Simulation summary

Q: What does evGW0 give for CaLaMgTaO6 (P21)?
A: The calculated VBM–CBM gap is 7.38 eV.

Q: What does r2SCAN+rVV10 give for AlMoO₇P (P2₁, #4)?
A: The net magnetic moment μ is 0.00 μ_B/atom.